First-principles data

| formula | symmetry | method | V/N [Å^3/atom] |
|---|---|---|---|
| TiZrS₃Se | No. 6 | r2SCAN+D3(BJ) | 22 |